{"formula": "Ta at the Σ13 (431)[-111] symmetric tilt grain boundary in fcc Cu", "case": "substituting for Cu 2.4 Å from the boundary plane, one solute atom per 0.98 nm²", "xc": "DFT-r2SCAN", "remark": "this method missed its lab check", "segregation energy from substitutional solution in bulk copper (negative when the solute is bound) [eV]": -0.33}